{"formula": "arsenopyrite-type RhP2", "sg": "P21/c", "xc": "DFT-r2SCAN", "ΔHf [eV per atom]": -0.74}
{"formula": "orthorhombic HfSnGe2O8", "sg": "Cmmm", "xc": "r2SCAN+rVV10", "ΔHf [eV per atom]": -2.31}
{"formula": "monoclinic Sr4NbSb3O14", "sg": "Cm", "xc": "DFT (LDA)", "remark": "doubtful: it includes the strain energy of another functional's geometry", "ΔHf [eV per atom]": -2.57}
{"formula": "tetragonal Cs2Rb2Cd4Sb3As", "sg": "I4mm", "xc": "DFT-HSE06", "ΔHf [eV per atom]": -0.47}